compound	system	theory	remark	pseudocubic short-axis length [angstrom]	middle pseudocubic lattice parameter [angstrom]	longest pseudocubic lattice parameter [angstrom]
Si-doped m-ZrO2 (P21/c, 6.25% of cation sites) with layer-by-layer dopant filling of adjacent cation planes normal to the polar phase's c axis	unstrained Zr30Si2O64 supercell	r2SCAN+rVV10	not checked against measurements; the monoclinic phase is strongly distorted	5.126	5.140	5.378
scandium-doped tetragonal HfO2 (P42/nmc), 6.25% of cation sites, with O vacancies on 1.56% (compensating) plus 1.56% (uncompensated) of O sites	fully relaxed Hf30Sc2O62 supercell, one special quasi-random structure	HSE06	not checked against measurements; the tetragonal cell is distorted, and is tetragonal only on average	5.063	5.094	5.166
P42/nmc tetragonal HfO2, La on 6.25% of cation sites, compensating O vacancies on 1.56% of O sites	fully relaxed Hf30La2O63 supercell, one special quasi-random structure	r2SCAN	not checked against measurements; the tetragonal cell is distorted, and is tetragonal only on average	5.126	5.137	5.170
P42/nmc tetragonal HfO2, Y on 12.5% of cation sites, compensating O vacancies on 3.12% of O sites	0% biaxial strain relative to the polar phase's (111) plane, lowest-energy orientation for this phase, one Hf28Y4O62 SQS cell	LDA	not checked against measurements; the tetragonal cell is distorted, and is tetragonal only on average	5.065	5.068	5.074
antipolar Pbca phase of HfO2 with 6.25% cation-site La and 3.12% anion-site F substitution	fully relaxed Hf30La2O62F2 supercell, one special quasi-random structure	LDA	not checked against measurements	4.999	5.052	5.199
antipolar orthorhombic (Pbca) Hf0.5Zr0.5O2 with Al on 6.25% of the cation sites, Sc on 6.25% of the cation sites and compensating vacancies on 3.12% of the O sites	stress-free, one quasi-random Hf14Zr14Al2Sc2O62 cell	LDA	not checked against measurements	4.969	5.000	5.135
Gd-substituted m-phase Hf0.5Zr0.5O2 (P21/c) with a Gd cation fraction of 6.25% and a compensating O-vacancy fraction of 1.56%	+1% biaxial strain relative to the polar phase's (001) plane, lowest-energy orientation for this phase, one Hf15Zr15Gd2O63 SQS cell	PBEsol	not checked against measurements	5.103	5.267	5.312
Ge-alloyed polar Pca2₁ Hf0.5Zr0.5O2 with Ge on 6.25% of cation sites	-3% biaxial strain relative to the polar phase's (001) plane, lowest-energy orientation for this phase, one Hf15Zr15Ge2O64 SQS cell	PBEsol	not checked against measurements	4.864	5.109	5.313
monoclinic P21/c ZrO2 co-doped with Ga (6.25%) and Nb (6.25%) on the cation sublattice	fully relaxed Zr28Ga2Nb2O64 supercell, one special quasi-random structure	LDA	not checked against measurements	5.062	5.140	5.240
polar orthorhombic (Pca21) ZrO2 with Ce on 6.25% of the cation sites	clamped to the polar phase's (001) plane at -1% biaxial strain, in its own lowest orientation, one quasi-random Zr30Ce2O64 cell	PBEsol	not checked against measurements	5.026	5.134	5.221
polar Pca2₁ phase of HfO2 with 3.12 cat.% Ba and compensating vacancies on 1.56% of O sites	-3% biaxial strain relative to the polar phase's (111) plane, lowest-energy orientation for this phase, one Hf31BaO63 SQS cell	LDA	not checked against measurements	4.926	4.966	5.136
antipolar orthorhombic (Pbca) ZrO2 with La on 12.5% of the cation sites and compensating vacancies on 3.12% of the O sites, with the dopants clustered on neighbouring sites	unstrained Zr28La4O62 supercell	r2SCAN+rVV10	not checked against measurements	5.104	5.188	5.300